According to r²SCAN, tetragonal TiNiSi₄ in P4/mmm, #123 has a mean atomic volume of 14.6 Å³ per atom.

At the GGA-PBEsol level, tetragonal HfPdNi₂Ge₂ in P4mm, #99 shows a mean atomic volume of 14.4 Å³ per atom.

According to MACE-MPA-0 (machine-learned potential), monoclinic ordered In₀.₆Ga₀.₄As in Cm, #8 has a mean atomic volume of 27.4 Å³ per atom.

At the RPBE level, cubic Ni₃RuSi₈ in Pm3̄m, #221 shows a mean atomic volume of 14.1 Å³ per atom.